Simulation summary

1. intermetallic LuAg5 in C2/m, #12: r²SCAN ΔEf -0.1 eV per atom
2. Pb7S3SeTe3 in Cm, Li substituting for Pb (site 4 of 7), 1 in 21: HSE theoretical max. energy gap near EF 0.802 eV, theoretical highest occupied to lowest unoccupied eigenvalue gap 0.000 eV
3. niobium nitride Nb4N5 in I4/m, #87, sulfur atom occupying a nitrogen lattice site (4-fold site), 1 in every 20 substituted: MGGAC average DOS within approximately ±0.4 eV of the Fermi level 0.307 states/eV per atom
4. potassium ruthenium oxide KRuO3 in R-3, #148, neutral ruthenium vacancy, supercell size: 70 atoms, reference: pure elements: TM (remark: doubtful: it includes the strain energy of another functional's geometry) E_form 4.1 eV
5. intermetallic Y3ScAl4 in P4/mmm, #123: GGA-PBEsol elastic stiffness c33 92.45 GPa, elastic stiffness c44 74.07 GPa, Poisson's ratio (Hill) 0.257
6. yttrium scandium sulfide Y4ScS4 in I4/m, #87, (101) surface, film thickness 9.1 Å: PET-MAD-S 1.6 (machine-learned potential) surface energy γ 1.2 J/m2
7. tetragonal trizinc diphosphide, tungsten atom occupying a zinc lattice site (site 1 of 3), 1 in every 24 substituted: r2SCAN+D3(BJ)-ATM+SOC theoretical highest occupied to lowest unoccupied eigenvalue gap 0.000 eV
8. Sr5Pb3F in Fmmm, O substituting for F, 1 in 4: r²SCAN energy of substitution 1.1 eV
9. lanthanum cobalt nickel nitride La2CoNiN in P4/mmm, #123, neutral antisite cobalt on the lanthanum sublattice, supercell size: 30 atoms, reference: pure elements: r²SCAN (remark: doubtful: the cell's symmetry or starting geometry may have kept it from a lower structure) E_form 3.8 eV
10. Sc2Ni6B in Fm-3m, (111) surface, 4.3 Å film: r²SCAN electron work function 4.3 eV
11. zirconium ruthenium palladium silicide Zr2Ru3PdSi3 in Amm2, #38: r2SCAN+SOC average DOS within approximately ±0.4 eV of the Fermi level 0.548 states/eV per atom
12. 6R-TaS2 in R3m, Nb substituting for Ta (site 2 of 2), 12.5% Nb: DFT-LDA (remark: doubtful: the cells may differ in a second way, such as a distortion that only some of them made, so their differences needn't come from the stated change) average DOS within approximately ±0.4 eV of the Fermi level 0.500 states/eV per atom
13. rhombohedral elemental antimony in R-3m, #166, substitutional copper, 1 in every 32 substituted: MACE-MPA-0 (machine-learned potential) energy of substitution 1.0 eV
14. hafnium tantalum niobium carbide HfTa2Nb3C6 in P3m1, #156, neutral tantalum vacancy (site 2 of 2), supercell size: 48 atoms, reference: pure elements: r²SCAN (remark: doubtful) E_form 4.5 eV
15. ordered InP0.5As0.5 in Pmc21, #26: GGA-PBEsol ΔEf -0.2 eV per atom
16. Bi2O2Se (bismuth oxyselenide) in C2/c, #15, (001) surface, film thickness 5.7 Å: DFT-LDA surface energy γ 0.6 J/m2